First-principles data

At the PBEsol on HSE06 geometries level, C on N's site next to Zr on Al's site in wurtzite AlN [P63mc] (charge +1, spin 1/2, about C3v symmetry) shows a summed spin population Σρ(Al) of 0.04 electrons, a summed spin population Σρ(C) of 0.57 electrons, a summed spin population Σρ(N) of 0.26 electrons and a summed spin population Σρ(Zr) of 0.12 electrons.

At the PBEsol on HSE06 geometries level, Hf(Al)-V(Al) in α-Al2O3 [R-3c] (+2 charge state, S = 2, near-C1 symmetry) (remark: the ground state is unsure) shows a summed spin population Σρ(Al) of -0.03 electrons, a summed spin population Σρ(Hf) of 0.00 electrons and a summed spin population Σρ(O) of 4.03 electrons.